Computed values

Calculations on In5Au2SnSb (space group #44) with PET-OMat-S (machine-learned potential) (remark: doubtful: it relaxed to a cell whose proportions differ from the given one's by over 8%) yield a shear modulus (Hill average) of 4.01 GPa, a Young's modulus (Hill average) of 11.65 GPa, a Poisson's ratio (Hill average) of 0.454, a longitudinal speed of sound in a polycrystal of 2.421 km/s, a transverse speed of sound in a polycrystal of 0.705 km/s and an elastic Debye temperature of 79.12 K.